Calculated properties

compound	symmetry	case	theory	remark	result	experiment
Sr2FeVO6	P4/mmm, tetragonal	pressure: 8 GPa	DFT-PBEsol	-	average DOS within approximately ±0.2 eV of the Fermi level 0.256 states/eV per atom; spin polarisation near the Fermi level -35.43 %; maximum spin magnetic moment on a single atom 2.504 Bohr magnetons	-
Fe6GeAs	R-3m	-	DFT-PBE	-	average DOS within approximately ±0.2 eV of the Fermi level 0.756 states/eV per atom; spin polarisation near the Fermi level -4.77 %; maximum spin magnetic moment on a single atom 2.583 Bohr magnetons	-
FeNbO2S2	Pm, monoclinic	pressure: 8 GPa	TPSS	-	average DOS within approximately ±0.2 eV of the Fermi level 0.149 states/eV per atom; spin polarisation near the Fermi level -97.58 %; maximum spin magnetic moment on a single atom 0.912 Bohr magnetons	-
BaSrTiNbO6	F-43m, cubic	-	SCAN	-	average DOS within approximately ±0.2 eV of the Fermi level 0.210 states/eV per atom	-
Zn3Sb2P4	P-43m, cubic	-	DFT-PBEsol	doubtful	average DOS within approximately ±0.2 eV of the Fermi level 0.202 states/eV per atom	-
Cu2NiSn	Pm	+1.5% shear strain between [001] and [010]	LDA (VWN)	-	average DOS within approximately ±0.2 eV of the Fermi level 0.433 states/eV per atom	-
Fe3Pt5	Pm, monoclinic	-	DFT-PBEsol	-	average DOS within approximately ±0.2 eV of the Fermi level 0.911 states/eV per atom; spin polarisation near the Fermi level -28.12 %; maximum spin magnetic moment on a single atom 2.957 Bohr magnetons	-
Mn (manganese metal)	Im-3m, cubic	-	DFT-PBE	not the ground state	average DOS within approximately ±0.2 eV of the Fermi level 2.065 states/eV per atom; mean magnitude of the group velocity on the Fermi surface 2.571 10⁵ m/s; spin polarisation near the Fermi level 55.95 %; G_VRH 57.45 GPa; Hill Young's modulus E_H 159.7 GPa; elastic tensor component C11 258.0 GPa	Mn (complex cubic, I-43m): Young's modulus = 191 GPa (polycrystal); Mn (α, complex cubic, I-43m): shear modulus = 77.6 GPa
Hf2Rh	I4/mcm, tetragonal	(100) biaxial strain, ε = -1%	DFT (LDA)	-	average DOS within approximately ±0.2 eV of the Fermi level 1.232 states/eV per atom	-
ordered Ta0.5Nb0.5C	R-3m, rhombohedral	+3% uniaxial deformation along [11-20]	DFT-PBE	-	average DOS within approximately ±0.2 eV of the Fermi level 0.348 states/eV per atom; mean magnitude of the group velocity on the Fermi surface 7.269 10⁵ m/s; strain energy per atom 15.33 meV per atom; tension-positive uniaxial stress 14.21 GPa	-
TiNb2MoN4	P-3m1	-1.5% biaxial strain in the (0001) plane, other dimensions held	rev-vdW-DF2	-	average DOS within approximately ±0.2 eV of the Fermi level 0.376 states/eV per atom	-
Ti2S3Se	-	sheet	rVV10	doubtful	average DOS within approximately ±0.2 eV of the Fermi level 0.154 states/eV per atom	-
cubic niobium(IV) carbide	-	-	RPBE+SOC	-	average DOS within approximately ±0.2 eV of the Fermi level 0.374 states/eV per atom; mean magnitude of the group velocity on the Fermi surface 7.886 10⁵ m/s	-
CoAl4	Ccce, orthorhombic	-	DFT-PBE	-	average DOS within approximately ±0.2 eV of the Fermi level 0.687 states/eV per atom	-
ZrWSi2	Pmmm, orthorhombic	-	DFT-PBE	-	average DOS within approximately ±0.2 eV of the Fermi level 0.552 states/eV per atom; mean magnitude of the group velocity on the Fermi surface 5.451 10⁵ m/s	-
WC-type niobium mononitride	-	+2% uniaxial deformation along [0001]	TPSS	-	average DOS within approximately ±0.2 eV of the Fermi level 0.092 states/eV per atom	-
CuSiSb2	P4/mmm, tetragonal	pressure: 2 GPa	PW91+SOC	-	average DOS within approximately ±0.2 eV of the Fermi level 0.512 states/eV per atom	-
GeSe (germanium monoselenide)	F-43m, cubic	-	LDA+SOC	-	average DOS within approximately ±0.2 eV of the Fermi level 0.213 states/eV per atom; mean magnitude of the group velocity on the Fermi surface 3.917 10⁵ m/s	-
Ga4AsBi3	Amm2, orthorhombic	-	r2SCAN+SOC	-	average DOS within approximately ±0.2 eV of the Fermi level 0.102 states/eV per atom	-
CoNi2Si6	Immm, orthorhombic	-	r2SCAN+rVV10	-	average DOS within approximately ±0.2 eV of the Fermi level 0.126 states/eV per atom	-
ordered PtGe0.5Si0.5	Pmc21, orthorhombic	+2% biaxial strain in (001), no Poisson relaxation	DFT-PBE	-	average DOS within approximately ±0.2 eV of the Fermi level 0.276 states/eV per atom; strain energy per atom 12.69 meV per atom; average of the two in-plane principal stresses (tension taken as positive) 6.017 GPa	-
Ni2Cu3Al3	P-6m2, hexagonal	-	DFT-r2SCAN	-	average DOS within approximately ±0.2 eV of the Fermi level 0.473 states/eV per atom	-
Fe6PtAg	P4/mmm, tetragonal	-	DFT-r2SCAN	-	average DOS within approximately ±0.2 eV of the Fermi level 0.958 states/eV per atom; spin polarisation near the Fermi level -73.22 %; maximum spin magnetic moment on a single atom 2.965 Bohr magnetons	-
SnZr2CGe2	P3m1, trigonal	-	r2SCAN+rVV10	-	average DOS within approximately ±0.2 eV of the Fermi level 0.515 states/eV per atom	-
LaPt2Si2	P4/nmm, tetragonal	[001]–[110] shear strain: +1.2%	DFT-PBE	-	average DOS within approximately ±0.2 eV of the Fermi level 0.524 states/eV per atom; strain energy per atom 0.492 meV per atom; σ_shear 0.846 GPa	-
Ge2Au2Te5	P-3m1	-1.6% uniaxial strain along [1-100]	rev-vdW-DF2	doubtful	average DOS within approximately ±0.2 eV of the Fermi level 0.404 states/eV per atom	-
La2Cu2In	P4/mbm	-	LDA (VWN)	-	average DOS within approximately ±0.2 eV of the Fermi level 0.768 states/eV per atom	-
CuIn	R-3m	-	PBEsol+SOC	-	average DOS within approximately ±0.2 eV of the Fermi level 0.360 states/eV per atom	-
TaWCN	Pmm2, orthorhombic	+1.5% uniaxial deformation along [001]	WC	-	average DOS within approximately ±0.2 eV of the Fermi level 0.098 states/eV per atom	-
Y2VN2O2	P-6m2, hexagonal	pressure: 2.5 GPa	DFT-PBEsol	-	average DOS within approximately ±0.2 eV of the Fermi level 0.445 states/eV per atom; spin polarisation near the Fermi level 82.83 %; maximum spin magnetic moment on a single atom 0.536 Bohr magnetons	-
SrCd2Ge2	I4/mmm	-	DFT-r2SCAN	-	average DOS within approximately ±0.2 eV of the Fermi level 0.372 states/eV per atom	-
TaP	P-6m2	on the lattice of MoP	revPBE	-	average DOS within approximately ±0.2 eV of the Fermi level 0.155 states/eV per atom; mean magnitude of the group velocity on the Fermi surface 4.478 10⁵ m/s	-